{"formula": "α-BeCl2", "sg": "Ibam", "case": "-2% biaxial strain in the (100) plane", "xc": "MACE-MPA-0+D3(BJ) (machine-learned potential)", "lowest zone-center optical phonon frequency (negative if imaginary) [1/cm]": 61.38}
{"formula": "Cs2PbCl3I3", "sg": "R3m", "xc": "SevenNet-l3i5+D3(BJ) (machine-learned potential)", "elastic stiffness coefficient c44 [GPa]": 3.86}